First-principles data

K2SnSeTe (P21/m, no. 11)
functional: r²SCAN50
refractive index at 589 nm: 2.327
extinction coefficient at 589 nm: 0.000
refractive index at 193 nm: 2.033
extinction coefficient at 193 nm: 1.113

ordered In0.5Ga0.5P0.25Sb0.75 (P3m1, no. 156), (0001) plane strained biaxially by -2.4%
functional: r2SCAN
volume: 28.7 Å³/atom